Au9In3Bi2Sb (gold indium bismuth antimonide) in R3 (P = 2 GPa) was studied in r2SCAN meta-GGA, where its density of states within about 0.4 eV of the Fermi level equals 0.321 states/eV per atom. Within rev-vdW-DF2, ordered HfSe1.8Te0.2 in P3m1 (+1% isotropic strain within the (0001) plane) is found to have a density of states within about 0.4 eV of the Fermi level of 0.180 states/eV per atom, an energy relative to the unstrained cell of 1.722 meV/atom and a mean in-plane stress, positive in tension of 1.179 GPa. Within HSE06 hybrid DFT, Mn5Pt intermetallic in Cmmm is found to have a density of states within about 0.4 eV of the Fermi level of 0.372 states/eV per atom and a largest spin moment on one atom of 3.996 μB. Mn2Fe3Pt3 intermetallic in R3m (P = 9 GPa) was studied in r2SCAN meta-GGA, where its density of states within about 0.4 eV of the Fermi level equals 0.586 states/eV per atom and its largest spin moment on one atom equals 3.681 μB.